Relaxed structures from a DFT study of the reaction Si-O + HCl → Si-Cl + H-O of one molecule with one Si-O bond in amorphous SiOₓ with x = 1.75 (modelled as Si40O70)

They can include metastable forms, forms that only their symmetry keeps from distorting, and reference structures, such as a clean host or a free molecule. Many lattices were held, and may come from another functional. Learned potentials proposed many of the starting structures, and made any amorphous part.

A cell of the film after the reaction (1 Cl, 1 H, 70 O and 40 Si atoms), relaxed in r2SCAN+rVV10:
112
Lattice="11.7661 0.1182 -0.249 0.117 11.8672 0.2287 -0.248 0.2287 11.9931" pbc="T T T"
Si 4.236 4.751 0.015
O 10.708 8.62 0.053
O 0.873 6.403 0.2
O 5.573 11.082 0.185
Si 9.397 7.8 0.531
Si 1.361 4.913 0.624
O 3.195 0.498 0.706
O 8.138 1.311 0.856
O 5.45 4.132 0.877
O 2.947 4.989 0.997
O 4.843 8.173 1.131
O 9.89 6.412 1.206
Si 4.761 11.781 1.41
O 8.53 8.722 1.528
O 5.672 1.019 1.801
O 0.308 4.593 1.804
Si 7.262 0.723 2.1
Si 10.992 5.756 2.221
Si 5.913 4.681 2.32
O 6.172 6.275 2.296
O 7.604 10.993 2.467
Si 5.36 7.666 2.586
O 4.479 10.708 2.586
O 7.228 3.892 2.792
Si 7.877 9.438 2.82
O 10.153 4.786 3.211
O 6.493 8.679 3.191
O 11.465 8.947 3.187
O 4.719 4.438 3.389
O 1.953 7.226 3.383
O 7.655 1.43 3.502
Si 0.339 7.313 3.686
O 10.504 2.148 3.784
Si 3.42 7.649 3.987
O 8.956 9.325 4.026
O 10.506 11.418 4.013
Si 7.448 2.928 4.086
Si 4.054 10.599 4.132
Si 10.498 9.812 4.202
Si 10.205 3.646 4.343
O 3.233 9.227 4.352
O 3.093 11.829 4.526
Si 10.802 0.83 4.688
O 8.689 3.479 4.945
Si 4.827 3.91 4.921
O 0.625 0.766 5.115
O 3.637 2.846 5.14
O 6.188 3.034 5.08
O 5.342 10.547 5.12
O 3.734 6.823 5.346
O 0.053 7.023 5.286
Si 2.088 0.376 5.603
O 11.072 9.557 5.692
O 10.107 0.843 6.189
Si 11.292 4.193 6.268
Si 4.446 5.733 6.32
O 1.065 4.573 6.511
Si 0.125 8.14 6.471
Si 3.175 2.133 6.558
Si 5.585 10.052 6.646
O 1.707 8.434 6.669
O 6.658 8.836 6.703
O 2.087 11.008 6.85
O 10.287 5.3 6.87
O 5.66 6.431 7.111
O 11.258 2.893 7.254
O 4.177 9.485 7.281
O 4.429 1.578 7.449
O 8.213 6.72 7.416
Si 2.559 9.588 7.413
O 6.163 11.345 7.428
Si 2.268 4.032 7.475
O 3.416 5.192 7.459
Si 10.237 1.679 7.617
Si 6.795 7.47 7.577
O 11.136 7.894 7.591
O 6.97 1.92 7.904
Si 5.749 0.855 8.006
Si 9.198 5.588 8.018
O 8.38 4.238 8.424
Si 8.281 2.605 8.596
O 10.959 0.914 8.869
O 2.048 9.53 8.931
O 1.685 3.81 8.953
Si 11.251 7.331 9.107
O 6.634 7.861 9.127
O 10.075 6.202 9.27
Cl 1.427 6.531 9.372
O 5.517 0.404 9.545
O 10.995 10.44 10.041
O 8.147 2.326 10.214
O 2.203 1.808 10.432
Si 2.096 3.402 10.433
Si 2.44 9.593 10.476
O 7.002 10.071 10.549
Si 11.024 11.986 10.512
Si 6.844 8.444 10.616
O 3.755 8.727 10.689
Si 11.361 9.018 10.715
O 3.561 3.985 10.82
O 2.759 11.116 10.841
Si 6.429 11.534 10.989
O 9.587 0.408 11.161
O 8.185 7.759 11.244
Si 8.115 1.087 11.291
Si 2.027 0.522 11.363
O 4.486 6.368 11.383
O 1.197 9.033 11.378
O 0.419 0.3 11.509
O 0.995 3.981 11.481
Si 4.832 7.935 11.585
H 1.277 7.328 12.003
